HSE06 ΔSCF on r2SCAN+rVV10 geometries run on hydroxylated m-HfO2(-111) with terminal and bridging OH coverages of 2.3 and 2.3 nm⁻², O atom (in Cl3HMoO; bonded to H and Mo, and to Hf of the surface) of the adsorbed product of the step O-MoCl4* + H2O → O-MoCl3(OH)* + HCl (earlier: MoCl5 binds at O-H and loses Cl as HCl), coverage 0.76 per nm² (remark: not checked against measurements; the product may have lower forms) finished: O 1s CLS relative to O coordinated to 2 H in an isolated H2O molecule = -3.02 eV
DFT (r2SCAN) run on Ti on the Si site at the (114)[1-10] symmetric tilt grain boundary in C11b MoSi2, substituting for Si 1.6 Å from the boundary plane, one solute atom per 0.81 nm² (remark: not checked against measurements) finished: solute segregation energy, referenced to a substitutional site in bulk MoSi2 (negative values favour segregation) = -0.29 eV